Calculated properties

Calculations on Sr2CdTeO6 (No. 12) with DFT (PBEsol) yield a bulk elastic modulus of 123 GPa. With PET-OMat-S (machine-learned potential), we obtain for Mg8SiGe3 (No. 221) a bulk elastic modulus of 56 GPa. Calculations on Nb5Ru (P4/mmm) with DFT (PBEsol) yield a bulk elastic modulus of 208 GPa. Calculations on VMo2 (P21/m) with PET-OMAD-S (machine-learned potential) yield a bulk elastic modulus of 232 GPa. Calculations on La3Pd2Sn4 (No. 12) with DFT (PBEsol) yield a bulk elastic modulus of 76 GPa. Calculations on Sr2Sc2Ag2TeSe5 (Cm) with PET-OMat-S+D3(BJ) (machine-learned potential) yield a bulk elastic modulus of 52 GPa. With r2SCAN meta-GGA, we obtain for Lu3TeSe2H3 (No. 155) a bulk elastic modulus of 83 GPa. With PET-OMat-S (machine-learned potential), we obtain for FeIn2S4 (I-42m) a bulk elastic modulus of 31 GPa.